First-principles data

crystal, system, method, remark, mean doping-induced bond-vector change in cation layer 1 from the dopant-side face [Å], mean doping-induced bond-vector change in cation layer 2 from the dopant-side face [Å], mean doping-induced bond-vector change in cation layer 3 from the dopant-side face [Å], mean doping-induced bond-vector change in cation layer 4 from the dopant-side face [Å], mean doping-induced bond-vector change in cation layer 5 from the dopant-side face [Å], mean doping-induced bond-vector change in cation layer 6 from the dopant-side face [Å]
a free-standing (-111) film of 6 cation layers cut from monoclinic (P21/c) Hf0.5Zr0.5O2, "Hf and Zr in alternate planes, bare, doped with 1 Ce for Hf per 44 Å² cell, dopants in the outermost cation layer", r²SCAN+rVV10, not checked against measurements, 0.15, 0.03, 0.01, 0.00, 0.00, 0.00